Calculated properties

When Cl occupying the oxygen site in underdense a-InGaZnO4 (ρ = 5.24 g cm⁻³) (O site, originally CN = 3 with r(O–Ga) = 1.81, 1.86 Å and r(O–Zn) = 2.00 Å) is calculated with DD-PBE0 (remark: a learned potential made the glass; not checked against measurements; one site in one model; a lower form exists), the Fermi level, counted upwards from the conduction band minimum, at which the ion takes two electrons and parts into a neutral O vacancy and a distant ion (charge +1) is -0.05 eV.